Compound; Symmetry; System; Functional; Remark; Result
CeNi9Si2; I41/amd; neutral Si-on-Ni antisite (10-fold site), 24-atom cell, from the pure elements; r2SCAN meta-GGA; -; defect formation energy -0.70 eV
Co4NiSi10; I4/mmm; Mn substituting for Co (site 1 of 2), 12.5% Mn; DFT-LDA; -; "density of electronic states g(E) within roughly 0.4 eV on either side of the Fermi level 0.403 states/eV per atom; electron spin polarization in an energy window around E_F -1.64 %"
Ru7B3; P63mc; P substituting for B, 16.7% P; DFT (PBEsol); -; density of electronic states g(E) within roughly 0.4 eV on either side of the Fermi level 0.900 states/eV per atom
C15 TaV2; Fd-3m; In substituting for Ta, 1 in 8; DFT-LDA; -; substitutional energy 0.81 eV
InAl2AsSb2; Imm2; -; PET-OMat-S (machine-learned potential); -; bulk modulus B_0 49 GPa
NaYO2; C2/c; neutral Na vacancy (site 2 of 2), supercell size: 32 atoms, reference: pure elements; DFT (PBEsol); -; defect formation energy 3.94 eV
CsGaBiH; P3m1; (11-20) face, 6.8 Å slab; r2SCAN meta-GGA; -; IP 3.72 eV
Ti2NbIn; Cmcm; (001) surface, 4.7 Å film; HSE06 hybrid DFT; doubtful: the cells may differ in a second way, such as a distortion that only some of them made, so their differences needn't come from the stated change; density of electronic states g(E) within roughly 0.2 eV on either side of the Fermi level 0.778 states/eV per atom
ZrV2O7; Pa-3; -; DFT (PBEsol); -; E_form -2.73 eV per atom
InPbTe; C2/m; -; r2SCAN+D3(BJ); -; density of electronic states g(E) within roughly 0.4 eV on either side of the Fermi level 0.191 states/eV per atom
Mg5Pt2; C2/c; (001) face, 11.2 Å slab; HISS; -; density of electronic states g(E) within roughly 0.2 eV on either side of the Fermi level 0.323 states/eV per atom
K2NaBP2; C2/m; neutral Na vacancy, 36-atom host supercell; r2SCAN meta-GGA; -; "average nearest-neighbor outward relaxation at the defect site 0.114 angstrom; largest displacement of a host atom 0.452 angstrom"
BaLa2ZnS5; I4/mcm; In substituting for Zn, 1 in 4; DFT (PBEsol); -; "computed largest gap near E_F 1.196 eV; computed energy of the lowest unoccupied state relative to the highest occupied state 0.000 eV"
Hf2Zn; I4/mmm; (100) face, 6.4 Å slab; DFT (PBEsol); -; WF 4.01 eV
SiBi4Te7; P-3m1; Sn substituting for Bi (site 1 of 2), 1 in 16; r2SCAN+rVV10; -; "a 4.322 angstrom; lattice parameter c 24.37 angstrom; avg. dopant–NN distance (6 neighbors) 3.130 angstrom; per-atom volume change ΔV/V_0 -0.806 %"
SrAg2GaS4; I-42m; -; HSE06 hybrid DFT; -; density of electronic states g(E) within roughly 0.2 eV on either side of the Fermi level 0.313 states/eV per atom